Simulation summary

formula; functional; bulk-to-site segregation energy [eV]; change in n-type Schottky barrier height [eV]
S for Si in the film (site 15, with 6 Ti and 2 Si as neighbours) at a contact of amorphous Ti0.50Si0.50 on Si, wide sample 8; HSE06 + spin-orbit coupling; -1.88; 0.0192